PBEsol+DMFT run on AlSb [F-43m], Cr substituting for Al, 1 in 16 finished: largest lasting magnetic moment of any d shell in the paramagnetic regime = 4.064 μB, largest instantaneous d-shell magnetic moment = 4.197 μB
DFT (r2SCAN) run on Ca3 Cu2 Sb4 Zn2 [P-3m1, #164], neutral copper vacancy, 44-atom host supercell, chemical potentials taken from the elemental phases finished: energy of formation = 0.1 eV